{"compound": "vertical lead(II) oxide/ZnPS3 heterostructure of monolayers", "method": "r2SCAN+rVV10 with HSE06 band edges", "remark": "this method failed a lab check: barrier for holes", "E_v(ZnPS3) - E_v(PbO) [eV]": -1.42}
{"compound": "Ir(111) on Ta2O5(111) (B-type pentoxide structure)", "method": "r2SCAN+rVV10 with HSE06 band edges", "n-SBH [eV]": 1.55}
{"compound": "vertical magnesium bromide/palladium disulfide heterostructure of monolayers", "method": "HSE06 with r2SCAN's spin-orbit shift", "computed band gap of PdS2 [eV]": 2.21, "computed band gap of MgBr2 [eV]": 5.90}
{"compound": "bcc lithium(100) on top of orthorhombic IrGe(101)", "method": "r2SCAN+rVV10", "interface separation energy [J/m²]": 2.51, "minimum atom–atom distance between film and substrate [angstrom]": 2.38, "contact potential difference [eV]": -1.93}